Pt2InAs (Pmn21), (100) surface, 7.4 Å film
functional: r2SCAN+rVV10
work function φ: 4.69 eV